Simulation summary

* Fe5SiB2(213) surface (#140): r2SCAN surface energy γ 2.4 J m-2
* hexagonal tricopper arsenide(10-11) surface (#185): r2SCAN (remark: perhaps lowered by a distortion) surface energy γ 0.7 J m-2
* CsCl-type IrHf(111) surface: PBEsol surface energy γ 1.9 J m-2
* AlHg2CuTe4(103) surface (#82): r²SCAN+rVV10 surface energy γ 0.5 J m-2
* ThNi (Cmcm), (101) surface: r2SCAN surface energy γ 1.1 J m-2
* N-phase sodium niobate(11-20) surface: r2SCAN surface energy γ 1.1 J m-2
* Zr6Ra2N9(100) surface (#2): r2SCAN surface energy γ 0.3 J m-2
* Pt8V3Ti(100) surface (#38): r2SCAN surface energy γ 1.8 J m-2
* GaCuPt6(111) surface (#225): r2SCAN surface energy γ 1.5 J m-2
* Ta4Ca3O12F2(10-14) surface (#166): r2SCAN surface energy γ 1.2 J m-2
* Ga2Pt3GeSi3(121) surface (#54): r2SCAN surface energy γ 1.0 J m-2
* GaKSe2(110) surface (#140): r²SCAN+rVV10 (remark: may be polar) surface energy γ 1.1 J m-2
* WZ gallium arsenide(10-13) surface: r²SCAN+rVV10 surface energy γ 0.9 J m-2 [experimental value: GaAs (F-43m): surface energy 0.73 J/m² (single crystal, (110) face, indentation bend fracture)]
* Cu2Ti2P3(0001) surface (#194): r2SCAN surface energy γ 1.0 J m-2
* PaOI3(010) surface (#63): r²SCAN+rVV10 surface energy γ 0.1 J m-2
* Rh3Gd(01-18) surface (#166): r2SCAN surface energy γ 1.9 J m-2
* PtNiW(001) surface (#40), nonmagnetic calculation: r2SCAN surface energy γ 2.9 J m-2
* KPdNb3O9 (Pnc2), (100) surface: r2SCAN surface energy γ 0.8 J m-2
* AlGa2P3(11-21) surface (#156): r2SCAN surface energy γ 1.1 J m-2
* Hf2N2Po (Immm), (001) surface: r2SCAN (remark: may be polar) surface energy γ 1.1 J m-2
* Mg26AgSe26I(110) surface (#216): r2SCAN surface energy γ 0.5 J m-2
* silver arsenate (Ag3AsO4) (#121), (101) surface: r2SCAN surface energy γ 0.4 J m-2
* Ga4Co2MgGe(11-1) surface (#3), nonmagnetic calculation: r²SCAN+rVV10 surface energy γ 1.3 J m-2
* Ga2In2Ti7B8(010) surface (#31): PBEsol surface energy γ 0.7 J m-2
* BeTiGe(10-11) surface (#194): r2SCAN surface energy γ 1.8 J m-2
* Nb6Ra4O13(001) surface (#107): r2SCAN surface energy γ 0.4 J m-2
* ZnCd3Te2Se2(100) surface (#31): r²SCAN+rVV10 surface energy γ 0.4 J m-2
* Mg3Hf4Co4Cu3Sb7 (R3), (3-1-24) surface, no spin: r2SCAN (remark: may be polar) surface energy γ 1.4 J m-2
* GaCdCuS3(100) surface (#8): r2SCAN (remark: may be polar) surface energy γ 0.6 J m-2
* half-Heusler LiMgSb (F-43m), (110) surface: r2SCAN surface energy γ 0.6 J m-2
* Cd2Hg2MgSe5(100) surface (#119): r²SCAN+rVV10 surface energy γ 0.4 J m-2
* Rh2Nb3B4(121) surface (#71): r2SCAN surface energy γ 2.5 J m-2